First-principles data

compound & symmetry & system & theory & remark & result \\
\hline
amorphous hydrogenated silicon carbonitride (a-SiCN:H) containing 39 at.% hydrogen (Si$_{36}$N$_{22}$C$_{28}$H$_{54}$ model) & - & reaction Si-N + H2 → Si-H + H-N of one molecule with one Si-N bond, at one 1.77 Å bond picked for a low product, with the attacked Si bonded to 1 H, 1 N and 2 C, and the leaving N to 1 H and 2 Si at angles of 114° and 121° to the bond & r2SCAN on r2SCAN+rVV10 geometries & barely checked against measurements; the glass is a bond-switching model; probably about 0.2 eV too low, to judge by coupled cluster on molecules & E(TS) − E(free molecule) − E(empty glass) 2.25 eV; reaction barrier measured from the molecule's most stable state beside the bond 2.26 eV \\
gallium monophosphide (GaP) & F-43m & Al_Ga at the (111) CTB, a rotation twin, charge 0, relative to its site in the bulk & r2SCAN (VASP) & not checked against measurements & site energy at 1.2 Å from the fault center toward the anion face (hexagonal stacking) 0.000 eV; E$_{site}$ at d = 2.0 Å from the fault center (cation-face side, cubic layer) -0.008 eV; site energy at 4.3 Å from the fault center toward the anion face (cubic stacking) -0.002 eV; E$_{site}$ at d = 5.1 Å from the fault center (cation-face side, cubic layer) 0.000 eV; site energy at 7.5 Å from the fault center toward the anion face (cubic stacking) 0.000 eV \\
an isolated pair of neutral S and In atoms & - & lowest electronic state found, head-on collision, by centre-of-mass energy & scalar-relativistic LDA & not checked against measurements & r$_{min}$ at 1000 eV 0.565 Å; r$_{min}$ at 3000 eV 0.3835 Å \\
a-InZnO (In:Zn = 1:3) & - & O atom (bonded to 4 Zn; 3.97 Å from the defect) at interstitial H (charge +1; as a hydroxyl; nearest metals Zn at 2.2 Å, Zn at 2.3 Å, In at 2.7 Å, In at 2.8 Å and Zn at 2.9 Å) & LAK on r2SCAN geometries & such values missed their lab check; a learned potential made the glass & oxygen-17 quadrupolar coupling C_Q 1.54 MHz \\
Ru(0001) with a quarter monolayer of atomic oxygen adsorbed at hcp hollows in a (2×2) arrangement & - & surface Ru atom (bonded to 9 Ru, and to O and C of the adsorbate; 1.2 Å below the adsorbate-free surface's top heavy atom; one of 2 alike) beside intact adsorbed RuCpEt(CO)2, coverage 0.99 per nm² & r2SCAN+rVV10 & at best metastable, as a reacted form is lower & lower end of the Ru–Ru bond-length range 2.56 Å; longest Ru–Ru bond 2.74 Å; Ru(surface)-O(adsorbate) bond distance 2.15 Å; Ru(surface)-C(adsorbate) bond distance 2.28 Å \\
gaseous AlH(NEt2) & - & name: (diethylamido)hydridoaluminium & ωB97M-V without VV10//ωB97X-D3(BJ) & - & permanent dipole moment 1.31 D \\
gas-phase reaction CCl → C + Cl & - & - & CCSD(T)//PBE0-D3(BJ) & - & bond dissociation enthalpy at 298 K 391.7 kJ mol⁻¹ \\
product complex of the gas-phase ligand exchange Rh(Me-amd)(CO)2 + AlH3 → RhH(CO)2 + AlH2(Me-amd) & - & singlet; Me-amd: N,N'-dimethylacetamidinate & ωB97X-D3(BJ) & - & r(Rh–N) of the scissile bond 3.63 Å; bond order (Mayer) of the Rh–N bond broken on going from reactants to products 0.00; r(Al–H) of the scissile bond 1.88 Å; bond order (Mayer) of the Al–H bond broken on going from reactants to products 0.35; Rh–H distance (bond formed in the reaction) 1.66 Å; Rh–H Mayer BO (bond made in the reaction) 0.55 \\
pristine α-Al$_2$O$_3$(0001) & - & Al atom (bonded to 3 Cl, and to 3 O of the surface) of intact adsorbed AlCl3, coverage 0.73 per nm² & PBEsol ΔSCF on r2SCAN+rVV10 geometries & not checked against measurements & Al 2p3/2 XPS peak shift in binding energy, referenced to Al with 3 bonded Cl neighbours in AlCl$_3$ vapour -2.03 eV \\
amorphous 1:4:1 indium-gallium-zinc oxide & - & In atom (bonded to 5 O at 2.05 to 2.46 Å), defect-free, quenched sample 1 & LAK on r2SCAN geometries & such values missed their lab check, which had only other elements; a learned potential made the glass & quadrupole coupling constant C_Q of ¹¹⁵In 196 MHz \\
gaseous Si2H5 & - & name: disilanyl radical & ωB97M-V//ωB97X-D3(BJ) & - & energy change of the cation on relaxation from the neutral geometry -0.69 eV; anion relaxation energy (E$_{relaxed}$ − E$_{neutral}$ geometry) -0.62 eV \\
solid Sn(StBu)4 & - & molecular crystal, space group P-421c, 2 formula units per primitive cell & rev-vdW-DF2 & this method missed its lab check on differences between like compounds; melting and decomposition are ignored; this method overstates metal-organics' vapor pressures, on average over tenfold; this functional's sublimation energies depend on the pseudopotentials & log10 VP (Pa, 25 °C) -6.8; log10 VP (Pa, 150 °C) 0.3; log10 VP (Pa, 200 °C) 2.1; log10 VP (Pa, 250 °C) 3.5; T$_{subl}$ at p$_{sat}$ = 1 Torr 474 K \\